DFT results

When the (010) orthorhombic Ta₃CN₂ surface [Amm2] (9.0 Å slab) is calculated with DFT-PBEsol, the DOS within ~0.2 eV of EF is 0.496 states/eV per atom.
When the (001) surface of Hf2ZrC3 [Immm] (9.8 Å film) is calculated with DFT-PBE, the DOS within ~0.2 eV of EF is 0.329 states/eV per atom.
We ran DFT-PBEsol on the (110) L21 Co₂FeGe surface (4.0 Å slab) and found that its DOS within ~0.2 eV of EF is 0.882 states/eV per atom, its spin polarization near EF is -43.19 % and its highest spin magnetic moment among all atomic sites is 2.830 Bohr magnetons.
When rhombohedral PdRuSi₄ [R3̄m] is calculated with DFT (r2SCAN), the DOS within ~0.2 eV of EF is 0.342 states/eV per atom.
We ran DFT (LDA) on WMoN2 [P-3m1] and found that its DOS within ~0.2 eV of EF is 0.436 states/eV per atom and its ⟨vF⟩ is 7.459 10⁵ m/s.
We ran DFT-PBEsol on the (001) surface of Sn4Ge3 [C2/m] (12.3 Å film) and found that its DOS within ~0.2 eV of EF is 0.421 states/eV per atom.
We ran DFT-PBE on Fe [Fm-3m] (remark: doubtful) and found that its DOS within ~0.2 eV of EF is 1.740 states/eV per atom and its ⟨vF⟩ is 3.525 10⁵ m/s.
We ran DFT (LDA) on the (110) surface of V2MnFe [P4/mmm] (4.0 Å film) and found that its DOS within ~0.2 eV of EF is 1.110 states/eV per atom and its highest spin magnetic moment among all atomic sites is 0.000 Bohr magnetons.
We ran DFT-PBEsol on the (100) orthorhombic Ni₃Ta surface [Pmmn] (4.2 Å slab) (remark: doubtful) and found that its DOS within ~0.2 eV of EF is 0.758 states/eV per atom.
We ran DFT-PBEsol on a film, in (110) orientation, of ordered Ta₀.₂₅Nb₀.₇₅ (roughly 12 Å in thickness, outermost Nb sites occupied by Ag) and found that its DOS within ~0.2 eV of EF is 0.991 states/eV per atom.
We ran PBE+rVV10L on the (101̄0) trigonal MoTaN₂ surface [P3̄m1] (10.0 Å slab) and found that its DOS within ~0.2 eV of EF is 0.418 states/eV per atom.
We ran DFT-PBE on the (001) monoclinic Cd₂Au₃ surface [C2/m] (9.5 Å slab) (remark: doubtful: the k-mesh, or the interpolation on it, may be too coarse) and found that its DOS within ~0.2 eV of EF is 0.307 states/eV per atom.